Calculated properties

Q: What does r2SCAN+rVV10 give for BaCaAgBi [No. 216] (calculated at 300 K)?
A: The cubic anharmonic force as a percentage of the harmonic force at classical thermal displacements is 24, the four-phonon percentage of the total scattering rate of heat-carrying phonons is 20 and the percentage contribution of tunneling to thermal conductivity is 12.

Q: What does r2SCAN+rVV10 give for Hg2As3Br [No. 15] (calculated at 300 K)?
A: The cubic anharmonic force as a percentage of the harmonic force at classical thermal displacements is 17, the four-phonon percentage of the total scattering rate of heat-carrying phonons is 30 and the percentage contribution of tunneling to thermal conductivity is 10.

Q: What does DFT (r2SCAN) give for FePS [No. 31] (calculated at 600 K)?
A: The cubic anharmonic force as a percentage of the harmonic force at classical thermal displacements is 16, the four-phonon percentage of the total scattering rate of heat-carrying phonons is 13 and the percentage contribution of tunneling to thermal conductivity is 1.

Task: estimate the DFT (r2SCAN) result for GaAlN2 [Pmc21] (at 600 K).
Answer: cubic anharmonic force as a percentage of the harmonic force at classical thermal displacements 18, four-phonon percentage of the total scattering rate of heat-carrying phonons 5 and percentage contribution of tunneling to thermal conductivity 0.00